transition-state theory on r2SCAN+rVV10 gives the reaction Bi (second layer) + Ge (top layer) → Bi (top layer) + Ge (second layer) (direct exchange between the top two layers; the two bonded atoms swap places directly, with no adatom or vacancy to help) on clean Si(001)-2×1, with its top layer of Ge (2.36 nm² cell) (remark: not checked against measurements) a common logarithm of the reaction rate constant over the barrier (s⁻¹) at T = 400 °C of 8.0, a common logarithm of the reaction rate constant over the barrier (s⁻¹) at T = 600 °C of 9.1, a common logarithm of the reaction rate constant over the barrier (s⁻¹) at T = 800 °C of 9.9 and a common logarithm of the reaction rate constant over the barrier (s⁻¹) at T = 1000 °C of 10.4.
ωB97M-V/SMD//B3LYP-D4 predicts that the aqueous reaction SiHF2(SiH3) + H2O2 → H2O + SiF2(OH)(SiH3) (undissociated molecules at 1 mol/L in pure water, no explicit solvent) (remark: checked against only a few measurements) has a reaction free energy at 25 °C of -455.0 kJ/mol and an electronic energy change of the reaction of -470.7 kJ/mol.
DD-PBE0 on HSE06 geometries gives a Fe interstitial in alpha-quartz silica (P3_221, trigonal) (charge +2, spin 2, about C1 symmetry, nucleus: O with 2 Si at 1.66 to 1.67 Å and 1 Fe at 2.25 Å, 2.25 Å from the atom with the most spin) an a_iso(¹⁷O) of -7.49 MHz, a ¹⁷O dipolar hyperfine coupling T (A∥ = a_iso + 2T) of -1.73 MHz and a net spin within the atom's Voronoi cell of 0.032 electrons.
r2SCAN+rVV10 predicts that a free-standing (100) film of 6 cation layers cut from polar orthorhombic (Pca21) Hf0.5Zr0.5O2 (polar axis c, Hf and Zr in alternate planes, with 1 × (3 O replaced by 2 N) on each face per 26 Å² cell) (remark: not checked against measurements) has a film-center polar displacement along the bulk polar direction divided by the bulk polar displacement of 88 %, an absolute in-plane polar displacement of the cations with respect to the anions at mid-film of 0.256 Å and a polar displacement of cations relative to anions at the film center, toward the positive surface of 0.003 Å.
r2SCAN+rVV10 gives one ruthenium atom on an unsupported, defect-free monolayer of 1T-HfS2 (at the first-order saddle point of the penetration path) a vertical distance from the sheet midplane of 0.46 Å, a Bader charge of Ru of -0.06 e, a Hirshfeld magnetic moment of Ru of 0.05 Bohr magnetons, a total spin moment of the cell of 0 Bohr magnetons, a r_min(Ru–S) of 2.34 Å and a r_min(Ru–Hf) of 2.40 Å.
r2SCAN+rVV10//rev-vdW-DF2 gives the surface step MoO2Cl2* + H* → MoO2Cl* + HCl* on an Mo(321) slab carrying 10.8 preadsorbed H atoms per nm² (lateral cell area: 1.11 nm²) (remark: the same calculation in rev-vdW-DF2 missed its lab check on clean surfaces' barriers; a pose with a barely broken bond is lower; an adsorbed state may be short-lived; it may split as it lands; the layer rearranges into a higher form than its reference, and a lower one may exist; only an estimate, as no saddle converged) an activation energy relative to the separately adsorbed reactants of 2.11 eV.
binary-encounter-Bethe (BEB) theory on Hartree-Fock orbitals with an ωB97M-V threshold gives gaseous SnCl2(NCMe) (name: (acetonitrile)dichlorotin) (remark: not checked against measurements) a peak electron-impact TICS of 15.9 Å² and an E(σ_max) for electron-impact ionization of 69 eV.
LAK predicts that Hf2In5 (P4/mbm, tetragonal) (DFT-r2SCAN optimised crystal structure) has an areal ballistic conductance for transport normal to the (001) plane of 0.542 ×10¹⁵ S/m², an areal ballistic conductance for transport normal to the (100) plane of 0.217 ×10¹⁵ S/m², an areal ballistic conductance for transport normal to the (110) plane of 0.206 ×10¹⁵ S/m², an areal ballistic conductance for transport normal to the (101) plane of 0.525 ×10¹⁵ S/m² and an areal ballistic conductance for transport normal to the (111) plane of 0.508 ×10¹⁵ S/m².
PBEsol ΔSCF on r2SCAN+rVV10 geometries gives a Br atom (in Br3Si; bonded to Si) of reacted SiBr4 (split into Br3Si (on Cu) and Br (on Cu)) on clean Cu(111) (adsorbate coverage of 1.14 per nm²) (remark: its lab check passed, but had no case like this; other products may be lower) an EB(Br 3d5/2) (EF = 0, calibrated to one experimental line) of 69.12 eV.
LAK on r2SCAN geometries predicts that an O atom (neighbours Zn at 1.88 Å (which has 4 O), Zn at 1.99 Å (5 O), In at 2.09 Å (6 O), In at 2.21 Å (6 O); 2.34 Å from the defect) at interstitial H (charge 0; as H on metal; nearest metals Zn at 1.8 Å, Ga at 2.0 Å, Zn at 2.7 Å, In at 3.1 Å and Ga at 3.1 Å) in a-InGaZnO4 (cooling rate 270 K/ps) (remark: a learned potential made the glass; the structure isn't a minimum in HSE06; this form is never the stable one in HSE06) has a ¹⁷O isotropic hyperfine coupling constant of -37.1 MHz, a ¹⁷O hyperfine coupling Axx (smallest-magnitude principal value) of -18.8 MHz, a ¹⁷O HFC tensor principal value of intermediate magnitude of -19.2 MHz and a ¹⁷O hyperfine coupling Azz (largest-magnitude principal value) of -73.3 MHz.
HSE06-D3(BJ)//r2SCAN+rVV10 gives the etch step (*Si)3Si• + FNO(g) → (*Si)3SiF + NO(g) (the dangling bond taking F from FNO) on (111)-oriented silicon in which every top surface atom carries one H atom (1.15 nm² slab model) (remark: this method missed its lab check on barriers; no saddle was found; other bonds change too; semilocal DFT tends to lower or remove radicals' barriers) an overall activation energy (maximum energy rise from any state to any later state, desorption included) of 0.48 eV.
rev-vdW-DF2 gives the reaction Al(acac)(CH3)* → Al(CH3)* + acac* on Ru(10-15) (acac: acetylacetonate) (remark: this method puts whole depositions too far uphill) a ΔEr (each adsorbed species calculated separately) of 0.11 eV.